DFT results

We ran r²SCAN on Pm3Os2O10 (C2/m) and found that its total magnetic moment without the 4f contribution is 0.00 μB per formula unit.